[PBEsol] SrAgIn₂Sn [I4mm, no. 107], neutral missing Sr atom (V(Sr)), supercell of 25 atoms: density of states within about 0.4 eV of the Fermi level = 0.320 states/eV per atom